Computed values

V2TiO5 (Cmcm, No. 63) by PET-OMat-S (machine-learned potential) -> cell volume per atom 12 Å^3/atom
SrCaAuAg, (110) film, about 8 Å thick, with Zn for the outermost Ag by PBEsol+D3(BJ) -> DOS near EF (about ±0.2 eV) 0.847 states/eV per atom
Pd2Cu (I4/mmm, No. 139), (110) face, film 9.6 angstroms in thickness by DFT (r2SCAN) -> E_vac − EF 5.0 eV
AgAlSnSe4 (Imma, No. 74), Sb_{Se} defect (next to 1 Ag, 2 Al and 1 Sn), 1 of 16 replaced by SCAN (remark: doubtful: it includes the strain energy of another functional's geometry) -> ΔE_sub 2.0 eV
MgHgS2 (R-3m, No. 166), (11-20) face, film 7.9 angstroms in thickness by DFT (PBEsol) -> CBM depth below vacuum 4.2 eV
PdHg (P213, No. 198), (110) face, film 11.0 angstroms in thickness by BLYP -> DOS near EF (about ±0.2 eV) 0.337 states/eV per atom
Nb2W4PtAl (Pm, No. 6) by PET-OMat-S (machine-learned potential) -> formation energy -0.1 eV per atom
In2Ga5Sb7 (I-4m2, No. 119) by DFT (r2SCAN) -> unit cell dimension a 4.422 Å, length of lattice vector c 43.81 Å
Ga2Al3AsSb4 (P1, No. 1), Te_{Sb} defect (site 2 of 4), 1 of 12 replaced by DFT (LDA) -> calculated largest gap near EF 0.296 eV, calculated ε(lowest unoccupied) − ε(highest occupied) 0.000 eV
CoNi2Sn4 (R-3m, No. 166), Mn_{Ni} defect, 1 of 8 replaced by DFT (PBEsol) -> DOS near EF (about ±0.4 eV) 0.603 states/eV per atom, degree of spin polarisation around EF -3.45 %, maximum spin magnetic moment on a single atom 2.495 Bohr magnetons
Rh2CoSb (I4/mmm, No. 139), (100) face, film 3.9 angstroms in thickness by DFT (r2SCAN) -> mean nearest-neighbour distance 2.597 Å, film thickness measured between the outermost atomic centers 2.493 Å, minimum distance between any two atoms 2.573 Å
Li3N (P6/mmm, No. 191), O_{N} defect, 1 of 8 replaced by LAK (remark: doubtful: it includes the strain energy of another functional's geometry) -> ΔE_sub -2.7 eV
Li2Cu2TeO6 (C2/m), neutral Xe interstitial, 33-atom cell by DFT (PBEsol) -> calculated ε(lowest unoccupied) − ε(highest occupied) 0.405 eV
CaTiF6 (Fm-3m, No. 225) by DFT (r2SCAN) -> unit cell dimension a 8.257 Å, volumetric mass density 2.382 g/cm^3, mean nearest-neighbour distance 1.922 Å, average distance d_avg from Ca to the 6 nearest atoms 2.254 Å
Fe2B (I4/mcm, No. 140) by PBEsol+DMFT -> largest lasting magnetic moment of any d shell in the paramagnetic regime 0.856 Bohr magnetons, maximum short-time (τ = 0) d-shell moment 1.929 Bohr magnetons
TiCo2Si, (110) film, ~8 Å thick by SOGGA -> E_vac − EF 4.4 eV